Computed values

K<sub>3</sub>MnO<sub>3</sub>Se (R3c) by r2SCAN shifted to the HSE06 gap => refractive index at 589 nm (across c) 1.89, refractive index at 589 nm (along c) 1.98
titanium (Ti) (P6<sub>3</sub>/mmc) by r2SCAN meta-GGA => reflectance (450 nm) 54 %, reflectance (550 nm) 53 %, reflectance (633 nm) 55 %, reflectance (650 nm) 56 %
Pt5As (C2/m) by r2SCAN meta-GGA => colour CIELAB (L*) 82, colour CIELAB (a*) 1, colour CIELAB (b*) 4, colour CIELAB (C*) 4
FeNi<sub>2</sub>O<sub>24</sub>P<sub>6</sub>V<sub>3</sub> (P1) by r2SCAN+U => electrons per atom (filled shells, Ni 3d) 8.2, band centre from the valence band top (filled shells, Ni 3d) -4.52 eV, electrons per atom (filled shells, Fe 3d) 5.6, band centre from the valence band top (filled shells, Fe 3d) -7.21 eV, electrons per atom (filled shells, V 3d) 3.0, band centre from the valence band top (filled shells, V 3d) -3.85 eV